First-principles data

We ran r²SCAN on r²SCAN+rVV10 geometries on a surface Si atom (bonded to 2 O and C, and to F of the adsorbate; 0.4 Å below the adsorbate-free surface's top heavy atom) beside reacted XeF2 (split into Xe (with no bond to the surface), CH3F (with CH3 from the slab, with no bond to the surface) and F (on Si)) on amorphous SiO2 with 4.1 Si-CH3 per nm² (coverage 0.69 per nm²) (remark: one small patch, and a learned potential made the glass; other products may be lower) and found that its Bader atomic charge q(Si) in the electronic ground state is 3.12 e and its Bader charge of Si with the core hole (hole charge included) is 3.04 e.
When an O interstitial defect in 4H-CSi (4H polytype, charge state -2) is calculated with r2SCAN, the mean Bader charge per atom for 4 Si atoms lying 1.8 Å from the defect center is 2.78 e, the mean Bader charge per atom for 6 C atoms lying 2.3 Å from the defect center is -2.71 e, the mean Bader charge per atom for 5 Si atoms lying 3.6 Å from the defect center is 2.74 e, the Bader atomic charge at a single C site (distance to defect centre: 3.7 Å) is -2.72 e and the Bader atomic charge at a single C site (distance to defect centre: 3.8 Å) is -2.71 e.
We ran r²SCAN on r²SCAN+rVV10 geometries on a surface Si atom (bonded to H, Si and 2 Ge; 0.1 Å below the surface's top heavy atom; one of 2 alike) of hydrogen-passivated Si0.5Ge0.5(100)-2×1 surface (one H on each dimer atom) (remark: one random arrangement of the alloy) and found that its Bader atomic charge q(Si) in the electronic ground state is 0.84 e and its Bader charge of Si with the core hole (hole charge included) is -0.29 e.
We ran r²SCAN on r²SCAN+rVV10 geometries on a surface Si atom (bonded to 3 Si, and to Se of the adsorbate; 0.3 Å below the adsorbate-free surface's top heavy atom) beside reacted H2Se (split into HSe (on Si) and H (on Si)) on bare Si(100) in the p(2×2) buckled-dimer reconstruction (surface concentration Γ = 0.85 nm⁻²) (remark: other products may be lower) and found that its Bader atomic charge q(Si) in the electronic ground state is 0.50 e and its Bader charge of Si with the core hole (hole charge included) is -0.85 e.
We ran r2SCAN on P on Si's site next to P on Si's site in β-Si3N4 (space group P63/m) (charge -2) and found that its Bader atomic charge at a single Si site (distance to defect centre: 3.0 Å) is 3.08 e, its mean Bader charge per atom for 2 Si atoms lying 3.1 Å from the defect center is 3.08 e, its Bader atomic charge at a single Si site (distance to defect centre: 3.3 Å) is 3.02 e, its Bader atomic charge at a single Si site (distance to defect centre: 3.5 Å) is 3.08 e, its mean Bader charge per atom for 2 N atoms lying 3.5 Å from the defect center is -2.31 e and its Bader atomic charge at a single N site (distance to defect centre: 3.7 Å) is -2.25 e.
We ran r²SCAN on r²SCAN+rVV10 geometries on a surface Si atom (bonded to O and 3 N; 3.4 Å below the surface's top heavy atom; one of 3 alike) of amorphous Si2N2O with 1.7 NH2, 3.4 OH and 3.4 NH per nm² (remark: one small patch, and a learned potential made the glass; the surface is metastable, as it has a lower form) and found that its Bader atomic charge q(Si) in the electronic ground state is 3.13 e, its Bader charge of Si with the core hole (hole charge included) is 3.17 e and its spread of the Si 2p3/2 initial-state shifts across like atoms (highest minus lowest) is 0.13 eV.
When vacancy-assisted Si migration in HfN (space group Fm-3m) (replacing nitrogen, with a nitrogen-site vacancy as its partner) is calculated with r2SCAN, the Bader charge on Si in the most stable configuration is -1.75 e, the local magnetic moment on Si in the most stable configuration is 0.0 μB, the defect-induced volume change upon relaxation, lowest-energy state is 12.9 Å3 and the shortest Si-Hf distance in the lowest-energy state is 2.40 Å.
When a Si atom (in Cl3Si; bonded to 3 Cl, and to As of the surface) of reacted SiCl4 (split into Cl3Si (on As) and Cl (on Ga)) on bare GaAs(110) (coverage 0.74 per nm²) is calculated with r²SCAN on r²SCAN+rVV10 geometries (remark: other products may be lower), the Bader atomic charge q(Si) in the electronic ground state is 2.38 e, the Bader charge of Si with the core hole (hole charge included) is 1.58 e and the adsorbate Bader electron gain in the core-hole state (overstates charge transfer) is 0.82.
We ran r²SCAN on r²SCAN+rVV10 geometries on a Si atom (bonded to 4 F, and to Si of the surface) of intact adsorbed SiF4 on bare C54-TiSi2(001) (coverage 0.64 per nm²) (remark: the thin slab distorts; the surface is metastable, as it has a lower form; a bond of the surface opens) and found that its Bader atomic charge q(Si) in the electronic ground state is 2.38 e, its Bader charge of Si with the core hole (hole charge included) is 2.16 e and its adsorbate Bader electron gain in the core-hole state (overstates charge transfer) is 0.92.
We ran r²SCAN on r²SCAN+rVV10 geometries on a surface Si atom (bonded to 4 Ni and Si, and to F of the adsorbate; 0.1 Å above the adsorbate-free surface's top heavy atom; one of 2 alike) beside reacted F2 (split into 2 × F (on Si)) on clean (010) face of orthorhombic NiSi (Pnma, shortest axis b) (surface concentration Γ = 0.89 nm⁻²) (remark: the thin slab distorts; the surface is metastable, as it has a lower form; other products may be lower) and found that its Bader atomic charge q(Si) in the electronic ground state is 1.07 e and its Bader charge of Si with the core hole (hole charge included) is 0.41 e.
We ran r²SCAN on r²SCAN+rVV10 geometries on a Si atom (in C3H9Si; bonded to 3 C, and to O of the surface) of the adsorbed product of the step O-H* + SiMe3(NMe2) → O-SiMe3* + HNMe2 on hydroxylated monoclinic HfO2(-111) surface (2.3 terminal OH/nm², 2.3 bridging OH/nm²) (surface concentration Γ = 0.76 nm⁻²) (remark: the product may have lower forms) and found that its Bader atomic charge q(Si) in the electronic ground state is 2.90 e, its Bader charge of Si with the core hole (hole charge included) is 2.24 e and its adsorbate Bader electron gain in the core-hole state (overstates charge transfer) is 0.23.
When vacancy-assisted Si migration in B2Ti (space group P6/mmm) (replacing titanium, with a titanium-site vacancy as its partner) is calculated with r2SCAN, the Bader charge on Si in the most stable configuration is 1.86 e, the local magnetic moment on Si in the most stable configuration is 0.0 μB, the defect-induced volume change upon relaxation, lowest-energy state is -0.8 Å3 and the shortest Si-B distance in the lowest-energy state is 2.03 Å.